PET-OMAD-S (machine-learned potential) run on Be2ZnHgS4 (P-42m), biaxially strained by +0.5% in the (001) plane finished: strain energy per atom = 0.303 meV/atom, mean in-plane stress σ_∥ (positive = tensile) = 0.518 GPa
PBEsol run on half-Heusler TiPdGe, biaxially strained by -0.75% in the (110) plane finished: strain energy per atom = 1.554 meV/atom, mean in-plane stress σ_∥ (positive = tensile) = -1.956 GPa
r2SCAN run on Mg4ZnO5 (I4/mmm), biaxially strained by +1.2% in the (001) plane finished: strain energy per atom = 2.514 meV/atom, mean in-plane stress σ_∥ (positive = tensile) = 3.709 GPa
LDA run on Ga4AlP4Sb (Imm2), biaxially strained by -3% in the (001) plane finished: strain energy per atom = 16.86 meV/atom, mean in-plane stress σ_∥ (positive = tensile) = -4.415 GPa